Computed values

1. zinc-blende SiC, Ni dopant on a C site, q = +2, Ni displaced from the lattice site on relaxation, similar to a vacancy–interstitial complex: r2SCAN + T-matrix (remark: not checked against measurements; the defect's scattering is probably a little low; a weak resonance can come from the cell's size) resonant frequency of phonon–defect scattering 3.6 THz